According to sX-LDA, monoclinic GaAlBAs₃ [Cm] has a calculated band gap of 1.05 eV.

At the r²SCAN level, a (112̄0) surface slab of Ir₂CoAl intermetallic (thickness ≈ 8 Å, Zn substituted for the outermost Al) shows a magnetic moment per atom of 0.49 μB per atom.